Compound & Symmetry & Case & Method & Remark & Result \\
\hline
Sr5Sn2 & C2/c & - & GGA-PBEsol & - & average DOS within approximately ±0.4 eV of the Fermi level 0.631 states/eV per atom \\
ordered HfSe1.75Te0.25 & P3m1 & neutral Se monovacancy (site 7 of 7), 36 atoms per supercell & HSE06+D3(BJ) & - & average DOS within approximately ±0.4 eV of the Fermi level 0.232 states/eV per atom \\
Ru3Pt4NiAl4 & Cm & neutral Al vacancy (next to 4 Pt and 3 Ru), 36-atom cell & HSE06 & - & average DOS within approximately ±0.4 eV of the Fermi level 0.525 states/eV per atom \\
Ta2MoGe2Si4 & C2 & neutral Si monovacancy (next to 2 Ge, 3 Mo, 3 Si and 2 Ta), 27 atoms per supercell & HSE06 & - & average DOS within approximately ±0.4 eV of the Fermi level 0.256 states/eV per atom \\
LuIrAl & P-62m & Sn incorporated on the Al sublattice, 11.1% Sn doping & HSE06 & - & average DOS within approximately ±0.4 eV of the Fermi level 0.394 states/eV per atom \\
Mg2CrMn3S8 & R-3m & - & GGA-PBEsol & - & average DOS within approximately ±0.4 eV of the Fermi level 0.598 states/eV per atom; electron spin polarization in an energy window around EF -67.68 %; maximum local spin moment 2.611 μ_B \\
In3Au4Sb3Bi2 & Cm & neutral Sb-on-In antisite (site 1 of 3), 36 atoms per supercell & GGA-PBEsol & - & average DOS within approximately ±0.4 eV of the Fermi level 0.391 states/eV per atom \\
TiPtSe3Te & Cm & - & rVV10 & doubtful: it relaxed to a cell whose proportions differ from the given one's by over 8% & average DOS within approximately ±0.4 eV of the Fermi level 0.323 states/eV per atom \\
Yb2Co3NiSi4 & C222 & - & HSEsol & - & average DOS within approximately ±0.4 eV of the Fermi level 0.358 states/eV per atom \\
β-Cr2N & P-31m & Fe substituting for Cr, 16.7% Fe & HSE06 & doubtful: the cell isn't fully relaxed & average DOS within approximately ±0.4 eV of the Fermi level 0.285 states/eV per atom; electron spin polarization in an energy window around EF 30.28 %; total magnetization of the cell 17 μ_B; maximum local spin moment 3.177 μ_B \\
GeSi12C & R3m & In incorporated on the Ge sublattice, 1 out of 4 & HSE06 & - & average DOS within approximately ±0.4 eV of the Fermi level 0.055 states/eV per atom \\
Y8CTe3S3 & R-3m & neutral Te monovacancy, 30 atoms per supercell & r2SCAN+SOC & - & average DOS within approximately ±0.4 eV of the Fermi level 0.459 states/eV per atom \\
LaFeAl11 & P-1 & neutral La-on-Al antisite (next to 8 Al and 1 Fe), 26-atom cell & HSE06 & - & average DOS within approximately ±0.4 eV of the Fermi level 0.381 states/eV per atom \\
AuNiBi2 & P-3m1 & neutral Au-on-Ni antisite, 36 atoms per supercell & r²SCAN & doubtful & average DOS within approximately ±0.4 eV of the Fermi level 0.449 states/eV per atom \\
TaMo15 & Pm-3m & Pb substituting for Mo (site 2 of 4), 1 in 30 & SOGGA & - & average DOS within approximately ±0.4 eV of the Fermi level 0.589 states/eV per atom \\
AuCu5 & P-62m & neutral Cu monovacancy (next to 2 Au and 10 Cu), 36 atoms per supercell & AM05 & - & average DOS within approximately ±0.4 eV of the Fermi level 0.305 states/eV per atom \\